Simulation summary

PbTiO3/NaTa0.25Sb0.75O3 on LSAT(001) was studied in a dielectric-dependent hybrid + spin-orbit coupling (remark: this method failed a lab check: barrier for electrons), where its conduction band offset Ec(NaTa0.25Sb0.75O3) − Ec(PbTiO3) equals 0.169 eV. Within r2SCAN+rVV10, tetragonal SrWO4 (001) with a cubic ZnSe (100) overlayer is found to have a work of separation (WoS) of 0.764 J m⁻², a minimum distance across the interface d_min of 2.18 angstrom and a dipole-induced potential shift at the interface of 1.01 eV. amorphous La0.6Al0.4O1.5 on 4H-SiC was studied in DFT-r2SCAN (remark: a learned potential made the glass), where its density of the dielectric equals 5.11 g/cc and its high-frequency dielectric constant of the insulator equals 3.59. Within DFT-r2SCAN, C3ScTi2 (space group I4/mmm) is found to have a net spin moment of 0.00 μB/atom. Within r2SCAN+rVV10, tetragonal SrAu2O4 (100) with a hexagonal GaN (10-10) overlayer is found to have a work of separation (WoS) of 2.28 J m⁻², a minimum distance across the interface d_min of 1.48 angstrom and a dipole-induced potential shift at the interface of -0.495 eV. the single-layer WS2/NiTe2 interface was studied in r2SCAN+rVV10 with HSE06 band edges (remark: this method failed a lab check: a barrier's change between two contacts, against spectra), where its electron barrier height equals 0.842 eV and its hole barrier height equals 1.22 eV. P4/nmm SnO(001) on Ia-3 Ho2O3(100) was studied in r2SCAN+rVV10, where its work of separation (WoS) equals 0.601 J m⁻², its minimum distance across the interface d_min equals 2.13 angstrom and its dipole-induced potential shift at the interface equals 0.574 eV. orthorhombic perovskite BaTiO3 (100) covered by cubic ZnSe (100), fit 2 was studied in r2SCAN+rVV10 with HSE06 band edges, where its valence band offset Ev(ZnSe) − Ev(BaTiO3) equals 1.81 eV and its conduction band offset Ec(ZnSe) − Ec(BaTiO3) equals 0.632 eV.